Calculated properties

According to r2SCAN+rVV10, amorphous La61Al29Ba10 oxide (remark: a learned potential made the glass) has a high-frequency dielectric constant ε_∞ of 3.75 and a static dielectric constant κ of 21.1.
At the r2SCAN with HSE06's shift level, amorphous (La2O3)0.818(BaO)0.091(HfO2)0.091 (remark: a learned potential made the glass) shows a calculated optical gap E_opt from Tauc extrapolation of 4.833 eV and an index of refraction at 633 nm of 2.048.